First-principles data

DFT (LDA) run on Sc2HfIn (#123) finished: DOS within ~0.2 eV of E_F = 0.945 states/eV per atom, average band velocity magnitude at E_F = 3.054 10⁵ m/s
DFT-PBEsol run on MoRu6 (#12) finished: DOS within ~0.2 eV of E_F = 1.063 states/eV per atom
DFT-PBEsol run on Rh3Ga (#225) finished: DOS within ~0.2 eV of E_F = 1.710 states/eV per atom, average band velocity magnitude at E_F = 1.639 10⁵ m/s, electron spin polarization in an energy window around E_F = -29.51 %, maximum spin magnetic moment on a single atom = 0.420 μ_B
DFT-r2SCAN run on La4Rh2Cu3Au (#8), biaxially strained by -1% in the (001) plane finished: DOS within ~0.2 eV of E_F = 0.578 states/eV per atom
DFT (LDA) run on CrPt4Ni3 (I4/mmm), -3.6% uniaxial strain along [001] finished: DOS within ~0.2 eV of E_F = 1.568 states/eV per atom, electron spin polarization in an energy window around E_F = 39.06 %, maximum spin magnetic moment on a single atom = 1.846 μ_B
mTASK run on In3GaAs3P (#123) finished: DOS within ~0.2 eV of E_F = 0.468 states/eV per atom
AM05 run on Ti7Mo (#123) finished: DOS within ~0.2 eV of E_F = 2.018 states/eV per atom
DFT-HSE06 run on CuSnBi (R-3m), at 3 GPa (remark: doubtful) finished: DOS within ~0.2 eV of E_F = 0.315 states/eV per atom
DFT (LDA) run on CaPt2Au4 (#139), ε = +2.4% along [110], all other strain components zero finished: DOS within ~0.2 eV of E_F = 0.417 states/eV per atom
rMS-RPBEl run on RhGe2 (#225) finished: DOS within ~0.2 eV of E_F = 0.401 states/eV per atom, average band velocity magnitude at E_F = 7.528 10⁵ m/s
DFT (LDA) run on PtCu3 (P4/nmm), -1.2% biaxial strain in the (001) plane finished: DOS within ~0.2 eV of E_F = 0.509 states/eV per atom
AM05 run on BaMg2LaNi (#123) finished: DOS within ~0.2 eV of E_F = 0.608 states/eV per atom